Computed values

crystal, space group, case, theory, average carrier speed at the Fermi level [×10⁵ m/s]
LaNiPO, P4/nmm, r2SCAN structure, DFT-PBEsol, 5.23